Computed values

Task: estimate the DFT code (r²SCAN) result for the HKMG stack (NbN metal, 1.8 nm HfO2 high-k, 1 nm SiO2 IL) with 1 Mg at the cap plane, 2 N at the O plane and 2 atom(s) missing from the second plane.
Answer: Vth -0.00669 V, log10 gate leakage -4.31 A/cm² and EWF 4.21 eV

Task: estimate the DFT code (PBE) result for MoC on 2.4 nm HfO2 and 0.7 nm SiO2, cap plane with 1 Al and 2 Zr, oxygen plane with 3 vacant, contact plane with 4 vacant.
Answer: Vth 0.756 V, log10 gate leakage -10.3 A/cm², sheet carrier concentration in the channel 0.0601 10¹²/cm², EWF 4.97 eV and interfacial work of separation 7.07 J/m^2

Task: estimate the DFT code (PBE) result for the TiN/HfO2(1.8 nm)/SiO2(0.5 nm) MOS structure whose oxygen and contact planes respectively contain 3 N and 4 W.
Answer: Vth 0.177 V, sheet carrier concentration in the channel 9.79 10¹²/cm², EWF 4.37 eV and interfacial work of separation 6.73 J/m^2

Task: estimate the drift-diffusion with the PBEsol/HSE06 barrier result for HfN on 1.8 nm HfO2 and 0.7 nm SiO2, cap plane with 1 Zr, oxygen plane with 3 vacant, contact plane with 4 vacant.
Answer: Vth -0.260 V and sheet carrier concentration in the channel 15.6 10¹²/cm²

Task: estimate the VASP (PBE) result for ZrN on 1.8 nm HfO2 and 0.7 nm SiO2, cap plane with 1 Zr, oxygen plane with 3 vacant, contact plane with 4 vacant.
Answer: Vth 0.0149 V, sheet carrier concentration in the channel 10.8 10¹²/cm² and EWF 4.22 eV

Q: What does our DFT code (PBE) give for TiC on 2.9 nm HfO2 and 0.4 nm SiO2, oxygen plane with 3 N, contact plane with 4 Al, second plane with 1 B?
A: The Vth is 0.0915 V, the log10 gate leakage is -6.10 A/cm², the sheet carrier concentration in the channel is 10.2 10¹²/cm², the EWF is 4.30 eV and the interfacial work of separation is 5.76 J/m^2.

Q: What does our DFT code (LDA) give for WC deposited on a bilayer of 2.3-nm-thick HfO2 atop 0.7-nm-thick SiO2?
A: The Vth is -0.00863 V, the log10 gate leakage is -4.67 A/cm², the EWF is 4.20 eV and the interfacial work of separation is 2.50 J/m^2.

Task: estimate the VASP (PBE) result for the NbC electrode on the HfO2/SiO2 bilayer (2.4 nm/0.4 nm) with 1 aluminum and 2 zirconium atoms at the cap plane, 3 O-plane and 4 contact-plane sites unoccupied, and 2 nitrogen atom(s) at the second plane.
Answer: Vth 0.562 V, log10 gate leakage -6.37 A/cm², sheet carrier concentration in the channel 2.31 10¹²/cm² and EWF 4.76 eV